Simulation summary

| Formula | Space group | System | Method | Remark | Result | experiment |
|---|---|---|---|---|---|---|
| orthorhombic MgHg₄SeTe₄ | Imm2, no. 44 | (010) face, 4.6 Å film | DFT-LDA | - | calculated band gap 1.38 eV | - |
| 312 MAX phase Hf₃C₂Sn | - | - | DFT (PBEsol) | - | density of states within about 0.4 eV of the Fermi level 0.243 states/eV per atom | - |
| orthorhombic Cu₂ZnGeSe₄ | Fmm2, no. 42 | - | HSE06 hybrid DFT | - | calculated band gap 0.86 eV | Cu2ZnGeSe4 (tetragonal): band gap = 1.63 eV |
| orthorhombic Fe₃RuCo₂Ni₂ | Fmm2, no. 42 | - | PET-OMat-S (machine-learned potential) | - | shear modulus (Hill average) 80.43 GPa; Young's modulus (Hill average) 193.7 GPa; highest zone-centre vibration of the computed cell 284.6 cm⁻¹; energy of mixing from Ru2CoNi and Fe2CoNi in the Pmmm structure 11.05 meV/atom; Poisson's ratio (Hill average) 0.204; longitudinal speed of sound in a polycrystal 4.856 km/s | - |
| rutile VO₂ | - | (101) face, 7.2 Å film | MACE-MPA-0 (machine-learned potential) | - | surface energy 0.94 J/m² | - |
| Ba2Ga3Al | Fmmm | neutral Ba vacancy (next to 2 Al and 10 Ga), 24-atom cell | WC | - | density of states within about 0.4 eV of the Fermi level 0.674 states/eV per atom | - |
| monoclinic TaNb₂Mo₄W₄ | C2/m, no. 12 | - | MACE-MPA-0 (machine-learned potential) | - | volume 16.5 Å³ per atom | - |
| orthorhombic K₂AuP | Cmcm, no. 63 | Pb incorporated on the Au sublattice (Pb_Au), 1 in 8 | DFT-LDA | doubtful: it includes the strain energy of another functional's geometry | substitution energy 1.51 eV | - |
| monoclinic WMo₃S₂Te₆ | Cm, no. 8 | neutral Te-site vacancy (V_Te) (site 3 of 6), 24-atom cell | HSE06 hybrid DFT | - | calculated widest gap near the Fermi level 0.293 eV; calculated gap between filled and empty levels 0.293 eV | - |
| tetragonal Pt₈Ni | I4/mmm, no. 139 | - | r2SCAN meta-GGA | - | lattice constant a 8.287 Å; lattice constant c 3.898 Å; density 20.09 g/cm³; mean distance to the nearest neighbour 2.713 Å; shortest distance between two atoms 2.698 Å | - |
| tetragonal YPd₂Si₂ | I4/mmm, no. 139 | (100) face, 8.2 Å film | DFT (PBEsol) | - | surface energy 1.76 J/m² | - |
| tetragonal Ti₃IrCo₂ | P4/mmm, no. 123 | - | MACE-MPA-0 (machine-learned potential) | doubtful: it relaxed to a cell whose proportions differ from the given one's by over 8% | bulk modulus 172 GPa | - |
| tetragonal Ti₂Ru₃Ni₂Al₃ | P4mm, no. 99 | (110) face, 6.4 Å film | r²SCAN+rVV10 | doubtful: it includes the strain energy of another functional's geometry | surface energy 2.53 J/m² | - |
| orthorhombic Fe₆CoPd₅ | Immm, no. 71 | (001) face, 16.8 Å film | r2SCAN meta-GGA | - | work function 4.49 eV | - |
| hexagonal Hf₄GaAsN₂ | P-6m2, no. 187 | (11-20) face, 6.6 Å film | HSE06 hybrid DFT | - | density of states within about 0.2 eV of the Fermi level 0.413 states/eV per atom | - |
| tetragonal MgAu₅Bi | P4/mmm, no. 123 | neutral native Au interstitial (Auᵢ), 28-atom cell | HSE03 | - | density of states within about 0.4 eV of the Fermi level 0.294 states/eV per atom | - |